DFT results

hexagonal CsGa3In6Ir2 [P6/mmm] by DFT-r2SCAN -> mass density 8.59 g/cm3, E_compound − E_competing phases -40 meV per atom, cohesive energy of the solid 3.54 eV per atom, DOS(E_F) 0.28 per eV per atom
NaCdSb3O6 [P3] by G₀W₀@r2SCAN -> minimum direct band gap E_g (G0W0 on r2SCAN) 3.19 eV, direct QP gap minus fundamental QP gap (G_0W_0 from r2SCAN) 0.00 eV